Simulation summary

* a parallel bilayer of H-MoTe2 sliding from AbA BcB to AbA CaC stacking, under a vertical pressure of 1 GPa, sites lettered from the bottom, anions in capitals: optB86b-vdW (remark: not checked against measurements; sensitive to the choice of valence shells) shear-type domain boundary energy (Frenkel-Kontorova) 1.093 eV/nm, tensile domain-wall energy per unit length in the FK model 1.751 eV/nm, tensile domain wall width (Frenkel-Kontorova model) 4.39 nm
* a parallel bilayer of WS2 sliding from AbA BcB to AbA CaC stacking, at +2% biaxial strain, sites lettered from the bottom, anions in capitals: LDA (remark: not checked against measurements) shear-type domain boundary energy (Frenkel-Kontorova) 1.064 eV/nm, tensile domain-wall energy per unit length in the FK model 1.692 eV/nm, tensile domain wall width (Frenkel-Kontorova model) 5.80 nm
* an antiparallel bilayer of PtS2 sliding from AbC AcB to AbC BaC stacking, under a vertical pressure of 1 GPa, sites lettered from the bottom, anions in capitals: rev-vdW-DF2 (remark: not checked against measurements; sensitive to the choice of valence shells) shear-type domain boundary energy (Frenkel-Kontorova) 1.073 eV/nm, tensile domain-wall energy per unit length in the FK model 1.784 eV/nm, tensile domain wall width (Frenkel-Kontorova model) 4.22 nm
* parallel bilayer WSe₂ on the sliding pathway with initial state AbA BcB and final state AbA CaC, εxx = εyy = +4%, atomic planes listed from the bottom, A/B/C for anions and a/b/c for cations: LDA (remark: not checked against measurements) shear-type domain boundary energy (Frenkel-Kontorova) 0.988 eV/nm, tensile domain-wall energy per unit length in the FK model 1.553 eV/nm, tensile domain wall width (Frenkel-Kontorova model) 5.11 nm
* an antiparallel bilayer of SnSe2 sliding from AbC AcB to AbC BaC stacking, under a vertical pressure of 8 GPa, sites lettered from the bottom, anions in capitals: LDA (remark: not checked against measurements) shear-type domain boundary energy (Frenkel-Kontorova) 1.588 eV/nm, tensile domain-wall energy per unit length in the FK model 2.596 eV/nm, tensile domain wall width (Frenkel-Kontorova model) 2.51 nm
* antiparallel PtSe₂ bilayer undergoing an interlayer translation from the AbC AcB to the AbC BaC registry, at 1 GPa vertical pressure, sites listed from the bottom up, capitals for anions: LDA (remark: not checked against measurements) shear-type domain boundary energy (Frenkel-Kontorova) 1.168 eV/nm, tensile domain-wall energy per unit length in the FK model 1.942 eV/nm, tensile domain wall width (Frenkel-Kontorova model) 3.63 nm
* antiparallel SnS₂ bilayer undergoing an interlayer translation from the AbC AcB to the AbC BaC registry, at 8 GPa vertical pressure, sites listed from the bottom up, capitals for anions: optB86b-vdW (remark: not checked against measurements; sensitive to the choice of valence shells) shear-type domain boundary energy (Frenkel-Kontorova) 1.610 eV/nm, tensile domain-wall energy per unit length in the FK model 2.609 eV/nm, tensile domain wall width (Frenkel-Kontorova model) 2.56 nm
* stack of two identically oriented BN monolayers gliding from the Ab Bc to the Ab Ca arrangement, at 1 GPa vertical pressure, sites listed from the bottom up, capitals for anions: rev-vdW-DF2 (remark: not checked against measurements; sensitive to the choice of valence shells) shear-type domain boundary energy (Frenkel-Kontorova) 0.803 eV/nm, tensile domain-wall energy per unit length in the FK model 1.286 eV/nm, tensile domain wall width (Frenkel-Kontorova model) 9.73 nm